DFT results

[rev-vdW-DF2] the reaction RuF* → Ru* + F* on Ru(0001) precovered with 15.7 Si per nm², 1.02 nm² cell (remark: this method missed its lab check on clean surfaces' barriers; the barrier may be too high, as the path starts above the reactants' lowest state; the saddle has no imaginary mode on a rigid slab; the layer is metastable; an earlier saddle may be higher): forward barrier Ea,fwd, referenced to the adsorbed reactant = 0.56 eV, reverse reaction barrier with respect to separately adsorbed products = 0.61 eV, ΔEa,app (covered − clean), with gas-phase reference states = -1.41 eV
[rev-vdW-DF2] dissociation of adsorbed Mo(NH2)Cl5 into adsorbed Mo(NH2)Cl4 and Cl on Mo/N-terminated β-Mo2N(001) (remark: this method missed its lab check): forward barrier Ea,fwd, referenced to the adsorbed reactant = 0.25 eV
[RPBE//rev-vdW-DF2] reaction MoH2(cyclo[C(CHCH3)CHCHCHCH])(EtCp)* → MoH2(EtCp)* + cyclo[C(CHCH3)CHCHCHCH]* on Mo(110): forward barrier Ea,fwd, referenced to the adsorbed reactant = 0.10 eV
[rev-vdW-DF2] the reaction CH3CH2CHC* → CH3CHCHC* + H* on Rh(111) (remark: this method missed its lab check): forward barrier Ea,fwd, referenced to the adsorbed reactant = 0.73 eV
[optB88-vdW//rev-vdW-DF2] cyclo[CCHCHCHCH](ads) → CHCHCHCHC(ads) on Ir(111) (remark: the same calculation in rev-vdW-DF2 missed its lab check): forward barrier Ea,fwd, referenced to the adsorbed reactant = 0.92 eV
[r2SCAN+rVV10//rev-vdW-DF2] SiBrI* → SiBr* + I* on C49 TiSi2(021) (Si-terminated, a < c < b setting) (remark: the same calculation in rev-vdW-DF2 missed its lab check; the saddle has no imaginary mode on a rigid slab): forward barrier Ea,fwd, referenced to the adsorbed reactant = 0.01 eV
[optB88-vdW//rev-vdW-DF2] Ni(CO)4* → Ni(CO)3* + CO* on Ni/Si-terminated NiSi(111) with 2.6 Si/nm² preadsorbed, simulation cell of 1.16 nm² in the surface plane (remark: the same calculation in rev-vdW-DF2 missed its lab check on clean surfaces' barriers; only an estimate, as no saddle converged): forward barrier Ea,fwd, referenced to the adsorbed reactant = 0.76 eV, transition-state energy referenced to the vapour-phase reactant = 0.24 eV